* Ba₃N₂OZn [P4/mmm, #123], S incorporated on the N sublattice (S_N), at the defect's most favorable μ limit: r2SCAN with HSE06 band edges (remark: further charges may be stable) ΔE_f(q = +1) with the Fermi energy at the VBM 0.61 eV, ΔE_f(q = 0) with the Fermi energy at the VBM 1.90 eV
* rhombohedral Ba₂BiO₆Sb, Bi-on-Ba antisite defect (Bi_Ba), at the defect's most favorable μ limit: r2SCAN with HSE06 band edges (remark: further charges may be stable) ΔE_f(q = +1) with the Fermi energy at the VBM -0.42 eV
* Cd₂O₃Zn [Imm2, #44], Al incorporated on the Zn sublattice (Al_Zn), at the defect's most favorable μ limit: r2SCAN with HSE06 band edges (remark: further charges may be stable; Its formation energy is below zero at every Fermi level, so either the crystal takes up this defect in bulk, or a competing phase that would limit it isn't listed) ΔE_f(q = 0) with the Fermi energy at the VBM -0.74 eV
* ordered Sc₀.₁₂₅Ga₀.₈₇₅N [Cm, #8], C incorporated on the N sublattice (C_N), Wyckoff 2a (0.69, 0, 0.0), at the chemical potential limit that most favors the defect: r2SCAN with HSE06 band edges (remark: further charges may be stable) ΔE_f(q = +3) with the Fermi energy at the VBM 1.14 eV
* Bi₂(SeO₃)₃ (bismuth selenite) [P2₁/c, #14], Pb incorporated on the Bi sublattice (Pb_Bi), Wyckoff site 4e at 0.33, 0.13, 0.69, growth conditions giving the lowest defect formation energy: r2SCAN with HSE06 band edges ΔE_f(q = +1) with the Fermi energy at the VBM -0.06 eV
* Ba₂O₃Zn [C2/c, #15], Cl incorporated on the O sublattice (Cl_O), 8f position, fractional coordinates 0.18, 0.33, 0.87, synthesis conditions most favouring the defect: r2SCAN with HSE06 band edges (remark: further charges may be stable) ΔE_f(q = +1) with the Fermi energy at the VBM -1.11 eV
* delafossite AgO₂Sc [R-3m, #166], Mn incorporated on the Sc sublattice (Mn_Sc), chemical potentials set by the host's decomposition products: r2SCAN with HSE06 band edges ΔE_f(q = +1) with the Fermi energy at the VBM -0.89 eV, ΔE_f(q = 0) with the Fermi energy at the VBM 0.86 eV
* NaO₈Ta₃ [Ibam, #72], Na-on-Ta antisite defect (Na_Ta), 8j site at (0.24, 0.26, 0), most favorable growth conditions for the defect: r2SCAN with HSE06 band edges ΔE_f(q = +4) with the Fermi energy at the VBM 1.55 eV
* Al₃N₄Y [Cm, #8], Sm incorporated on the Y sublattice (Sm_Y), at the defect's most favorable μ limit: r2SCAN with HSE06 band edges ΔE_f(q = +2) with the Fermi energy at the VBM 0.48 eV, ΔE_f(q = +1) with the Fermi energy at the VBM 0.01 eV, ΔE_f(q = 0) with the Fermi energy at the VBM 0.37 eV
* F₂NaO₂V [P2₁, #4], Si incorporated on the vanadium sublattice (Si_V), at the defect's most favorable μ limit: r2SCAN with HSE06 band edges ΔE_f(q = +2) with the Fermi energy at the VBM -0.64 eV, ΔE_f(q = 0) with the Fermi energy at the VBM 2.81 eV, ΔE_f(q = -1) with the Fermi energy at the VBM 5.58 eV
* N₂O₃Ti₃ [Cm, #8], S incorporated on the N sublattice (S_N), Wyckoff position 2a at (0.82, 0, 0.06), chemical potentials set by the host's decomposition phases: r2SCAN with HSE06 band edges (remark: further charges may be stable) ΔE_f(q = +1) with the Fermi energy at the VBM -1.00 eV
* Gd2S3-type yttrium oxide, La incorporated on the Y sublattice (La_Y), growth environment most conducive to this defect, lattice site 4c (0.18, 0.25, 0.2): r2SCAN with HSE06 band edges (remark: further charges may be stable) ΔE_f(q = 0) with the Fermi energy at the VBM 0.55 eV
* Br₃Li₆N [Ibca, #73], Br-on-N antisite defect (Br_N), Wyckoff 8a (0, 0, 0), at the chemical potential limit that most favors the defect: r2SCAN with HSE06 band edges (remark: further charges may be stable) ΔE_f(q = +1) with the Fermi energy at the VBM -0.57 eV
* N₃VZn₂ [Cmc2₁, #36], Ni incorporated on the Zn sublattice (Ni_Zn), chemical potentials set by the host's decomposition products: r2SCAN with HSE06 band edges (remark: further charges may be stable) ΔE_f(q = +3) with the Fermi energy at the VBM 2.42 eV
* ZnZrNb2O8 [P2], Al on Zn's site, in the growth that favours it most: r2SCAN with HSE06 band edges (remark: further charges may be stable) ΔE_f(q = 0) with the Fermi energy at the VBM 0.93 eV
* BaNb₂O₆ (barium metaniobate) [Pbam, #55], native Ba interstitial (Baᵢ), at the defect's most favorable μ limit: r2SCAN with HSE06 band edges (remark: further charges may be stable) ΔE_f(q = +2) with the Fermi energy at the VBM -3.29 eV
* SrHfO3 [Pnma], Nb on Hf's site, in the growth that favours it most: r2SCAN with HSE06 band edges (remark: further charges may be stable) ΔE_f(q = +1) with the Fermi energy at the VBM -3.97 eV, ΔE_f(q = 0) with the Fermi energy at the VBM 0.52 eV, ΔE_f(q = -1) with the Fermi energy at the VBM 5.40 eV, ΔE_f(q = -2) with the Fermi energy at the VBM 10.78 eV, ΔE_f(q = -3) with the Fermi energy at the VBM 17.48 eV
* Mg₂N₃Nb [C2/c, #15], Nb-on-Mg antisite defect (Nb_Mg), at the defect's most favorable μ limit: r2SCAN with HSE06 band edges (remark: further charges may be stable) ΔE_f(q = +3) with the Fermi energy at the VBM -3.93 eV, ΔE_f(q = +2) with the Fermi energy at the VBM -2.27 eV
* RbCdCl₃ (rubidium cadmium chloride) [Pnma, #62], Mn incorporated on the Cd sublattice (Mn_Cd), at the defect's most favorable μ limit: r2SCAN+rVV10 with HSE06 band edges ΔE_f(q = 0) with the Fermi energy at the VBM 0.04 eV
* Ag2CdGeTe2Se2 [C2], Mn on Ge's site, in the growth that favours it most: r2SCAN+rVV10 with HSE06 band edges (remark: further charges may be stable) ΔE_f(q = 0) with the Fermi energy at the VBM 1.37 eV
* SbAsO4 [P21/m], Sn on Sb's site, in the growth that favours it most: r2SCAN+rVV10 with HSE06 band edges ΔE_f(q = +1) with the Fermi energy at the VBM 0.32 eV
* Hf₂N₂O [I4/mmm, #139], S incorporated on the N sublattice (S_N), at the defect's most favorable μ limit: r2SCAN with HSE06 band edges ΔE_f(q = +1) with the Fermi energy at the VBM 1.21 eV, ΔE_f(q = 0) with the Fermi energy at the VBM 3.38 eV, ΔE_f(q = -1) with the Fermi energy at the VBM 5.77 eV
* BiCuO₈W₂ [P-1, #2], Mg incorporated on the Cu sublattice (Mg_Cu), at the defect's most favorable μ limit: r2SCAN with HSE06 band edges (remark: further charges may be stable) ΔE_f(q = +1) with the Fermi energy at the VBM -0.13 eV
* cristobalite-type boron arsenate [I-4, #82], native B interstitial (Bᵢ), at the defect's most favorable μ limit: r2SCAN with HSE06 band edges (remark: further charges may be stable) ΔE_f(q = +3) with the Fermi energy at the VBM -4.03 eV, ΔE_f(q = +1) with the Fermi energy at the VBM -0.36 eV, ΔE_f(q = 0) with the Fermi energy at the VBM 4.23 eV, ΔE_f(q = -1) with the Fermi energy at the VBM 9.24 eV
* InVO4 [Cmcm], In on V's site, in the growth that favours it most: r2SCAN with HSE06 band edges ΔE_f(q = +4) with the Fermi energy at the VBM -0.39 eV
* Li₂Ti₆O₁₃ (lithium hexatitanate) [C2/m, #12], Li-on-Ti antisite defect (Li_Ti), 4i site at (0.23, 0, 0.77), under the growth conditions most favorable for the defect: r2SCAN with HSE06 band edges ΔE_f(q = +3) with the Fermi energy at the VBM 0.56 eV
* HfO₂ (hafnium oxide) [Pca2₁, #29], native O interstitial (Oᵢ), at the defect's most favorable μ limit: r2SCAN with HSE06 band edges ΔE_f(q = -1) with the Fermi energy at the VBM 5.36 eV
* Sr2ZrO4 [Pbam], Nb on Zr's site, in the growth that favours it most: r2SCAN with HSE06 band edges ΔE_f(q = +1) with the Fermi energy at the VBM -3.54 eV, ΔE_f(q = 0) with the Fermi energy at the VBM 0.51 eV, ΔE_f(q = -1) with the Fermi energy at the VBM 5.43 eV
* C₇H₇LiO₄ [P2₁/c, #14], Cl incorporated on the O sublattice (Cl_O), Wyckoff position 4e at (0.07, 0.14, 0.79), chemical potentials fixed by the host's decomposition products: r2SCAN+rVV10 with HSE06 band edges (remark: further charges may be stable) ΔE_f(q = +1) with the Fermi energy at the VBM -0.14 eV
* Ca2GeSiN4 [I-4], Ca vacancy, site 2c at 0 0.5 0.25, in equilibrium with the phases into which the crystal would decompose: r2SCAN with HSE06 band edges ΔE_f(q = +4) with the Fermi energy at the VBM 1.82 eV, ΔE_f(q = +2) with the Fermi energy at the VBM 2.94 eV
* Ba₂CaO₆U [C2/m, #12], vanadium incorporated on the U sublattice, at the defect's most favorable μ limit: r2SCAN with HSE06 band edges ΔE_f(q = +2) with the Fermi energy at the VBM -0.20 eV, ΔE_f(q = +1) with the Fermi energy at the VBM 0.68 eV, ΔE_f(q = 0) with the Fermi energy at the VBM 2.33 eV, ΔE_f(q = -1) with the Fermi energy at the VBM 3.55 eV
* Bi₃O₇Ta [P-1, #2], Mn incorporated on the Ta sublattice (Mn_Ta), 1b (0 0 0.5), allowed μ_i giving the lowest defect E_form: r2SCAN with HSE06 band edges (remark: further charges may be stable) ΔE_f(q = +1) with the Fermi energy at the VBM 1.25 eV